DFT results

- amorphous InGaZnO4, In atom (bonded to 6 O; to 5 O without the defect; 3.95 Å from the defect) at an O vacancy holding two H (charge 0; as two H on metals; the missing O was bonded to 1 Ga and 2 Zn; nearest metals Zn at 1.5 Å, Zn at 2.7 Å, Zn at 2.8 Å, Zn at 3.5 Å and Ga at 3.5 Å): LAK on r2SCAN geometries (remark: such values missed their lab check, which had only other elements; a learned potential made the glass; the structure isn't a minimum in HSE06; includes a lasting rearrangement of the glass) indium-115 quadrupolar coupling C_Q -151 MHz